- MgZnPN3 (Cc, #9): r²SCAN+rVV10 elastic shear modulus 97 GPa, tensile modulus 247 GPa
- Sc3Si5 (P-62m, #189): r²SCAN+rVV10 elastic shear modulus 81 GPa, tensile modulus 193 GPa